Simulation summary

1. SrHf3As4 (space group P63/mmc, No. 194), Zr_Hf center (site 2 of 2), 1 in 18: MACE-MPA-0 (machine-learned potential) substitution energy -0.2 eV
2. CdFe2O4 (space group I41/amd), neutral Cd vacancy, 28-atom cell: PBEsol+DMFT largest lasting moment of a d shell in the paramagnet 4.657 μB, largest instantaneous moment of a d shell 4.692 μB
3. Hf5CN4 (space group C2/m), (100) surface, 18.5 Å film: DFT (PBEsol) surface energy 2.8 J/m²
4. InAlBi2 (space group I-42d), (110) surface, 7.0 Å film: sX-LDA electron affinity 4.4 eV
5. Ta4Au (space group Fmmm), (010) surface, 9.0 Å film: r2SCAN meta-GGA mean distance to the nearest neighbour 2.785 Å, distance between the film's outermost nuclei 6.748 Å, shortest distance between two atoms 2.761 Å
6. HfZr2TiO8(010) surface (space group Imm2, No. 44), 10.1 Å film: HSE06 hybrid DFT (remark: doubtful: it includes the strain energy of another functional's geometry) surface energy 1.1 J/m²
7. ZnBr2 (space group I-42d, No. 122), Hg_Zn center, 1 in 10: PBEsol+D3(BJ) calculated widest gap near the Fermi level 2.935 eV, calculated gap between filled and empty levels 2.935 eV
8. RbFeO6I (space group P312, No. 149): CHGNet 0.3.0+D3(BJ) (machine-learned potential) lowest optical phonon at the zone centre (negative if imaginary) 59.45 cm⁻¹